* InGaSTe in No. 164, 2D form, thickness of 2 layers: HSE06+D3 electron affinity (EA) 4.29 eV
* hafnium zirconium titanium sulfide (HfZr2TiS8) in No. 3, 2D form, thickness of 2 layers: TPSS electron affinity (EA) 5.52 eV
* HfZrN2O in I4mm, (100) surface, 6.0 Å film: r²SCAN electron affinity (EA) 2.05 eV
* Sn3S5Se in No. 157, 2D form, 1-layer: HISS (remark: doubtful) electron affinity (EA) 4.90 eV
* Cs2HgSnTe4 in I-42m, (100) surface, 9.0 Å film: SG4 electron affinity (EA) 3.67 eV
* cadmium cobalt fluoride (CdCo2F6) in No. 162, (10-11) surface, 13.2 Å thick layer: HISS electron affinity (EA) 3.45 eV
* V2CdBr6, sheet: HSE06 electron affinity (EA) 3.02 eV
* (010)-oriented Sr2SbSnP surface in No. 11, 4.4 Å thick layer: r²SCAN electron affinity (EA) 3.34 eV
* HfSn2S3Se3, neutral Sn-on-S antisite defect (next to 3 Sn) in a sheet, 27 atoms per supercell: rVV10 (remark: doubtful) electron affinity (EA) 5.37 eV
* CsVI3 in P63/mmc, (10-10) surface, 6.9 Å film: PBEsol (remark: not the ground state) electron affinity (EA) 2.58 eV
* LaOAt, 2D form: optPBE-vdW electron affinity (EA) 3.14 eV
* Pb3CdSSe3, sheet: SCAN (remark: doubtful) electron affinity (EA) 3.45 eV
* (010)-oriented CsHgFCl2 surface in No. 11, 4.5 Å thick layer: optB88-vdW (remark: doubtful: the cells may differ in a second way, such as a distortion that only some of them made, so their differences needn't come from the stated change) electron affinity (EA) 3.12 eV
* In2Al3Sb5 in I-4m2, (100) surface, 4.5 Å film: r²SCAN electron affinity (EA) 3.62 eV
* nickel bismuth oxide (NiBiO4) in No. 109, (110) surface, 7.1 Å thick layer: HSE06 electron affinity (EA) 6.37 eV
* cesium lead bromide (Cs2PbBr4) in No. 12, (100) surface, 18.7 Å thick layer: HISS+SOC electron affinity (EA) 2.69 eV
* (010)-oriented Li5NBr2 surface in No. 71, 14.9 Å thick layer: optB88-vdW electron affinity (EA) 2.09 eV
* (110)-oriented InAlAsSb surface in No. 31, 7.5 Å thick layer: N12-SX electron affinity (EA) 3.37 eV
* Bi2STeI2 in Pm, sheet, 3 layers: LDA (remark: doubtful) electron affinity (EA) 5.84 eV
* calcium mercury iodide (CaHgI2) in No. 166, (11-20) surface, 6.6 Å thick layer: r²SCAN electron affinity (EA) 2.21 eV
* francium thallium chloride (FrTlCl3) in No. 225, (110) surface, 15.6 Å thick layer: HSE06 electron affinity (EA) 4.45 eV
* (010)-oriented InGaNAs surface in No. 8, 9.2 Å thick layer: rev-vdW-DF2 electron affinity (EA) 4.58 eV
* CaCl2 (calcium chloride) in No. 136, (101) surface, 13.9 Å thick layer: r2SCAN+D3(BJ) electron affinity (EA) 1.80 eV
* potassium magnesium tin telluride (K2MgSnTe4) in No. 121, (100) surface, 17.1 Å thick layer: r²SCAN electron affinity (EA) 4.26 eV